compound	system	theory	remark	¹¹⁵In quadrupolar coupling constant C_Q [MHz]
amorphous InGaZnO4 of low density (4.75 g/cm³)	In atom (bonded to 4 O at 2.02 to 2.09 Å), defect-free, quenched sample 8	r2SCAN with semicore states	such values missed their lab check, which had only other elements; a learned potential made the glass	-242